Simulation summary

Ba5Mg3 (P4/mmm) by r2SCAN meta-GGA => volume per atom 49 Å³ per atom
Cu3GaGe (Pmmn) by r2SCAN meta-GGA => worst-axis ρ0λ 13.5 ×10⁻¹⁶ Ω m²